Calculated properties

- FeRh9Ta2 in P4/mmm: r2SCAN + spin-orbit coupling MAE/V -0.039 MJ/m³, E_MAE -0.041 meV per magnetic atom